Computed values

Sr2GeF8 (C2/m), electrons by r2SCAN + SOC => Seebeck coefficient at 300 K (doping 1e+18 per cm³) -445 μV/K, Seebeck coefficient at 300 K (doping 1e+19 per cm³) -251 μV/K, Seebeck coefficient at 300 K (doping 1e+20 per cm³) -91 μV/K, Seebeck coefficient at 300 K (doping 1e+21 per cm³) -22 μV/K
Rb3Co(CN)6 (rubidium cobalticyanide) (P21/c), hole carriers by HSE06 + SOC (remark: The holes are so heavy that they may hop rather than move in bands, which the calculation assumes) => Seebeck coefficient at 300 K (doping 1e+18 per cm³) 736 μV/K, Seebeck coefficient at 300 K (doping 1e+19 per cm³) 538 μV/K, Seebeck coefficient at 300 K (doping 1e+20 per cm³) 339 μV/K, Seebeck coefficient at 300 K (doping 1e+21 per cm³) 142 μV/K